1. K3BiO3 (P213): PBEsol volume 20.8 Å³ per atom
2. NiFe2 (C2/m): MEAM (force field) (remark: doubtful: it relaxed to a cell whose proportions differ from the given one's by over 8%) volume 11.6 Å³ per atom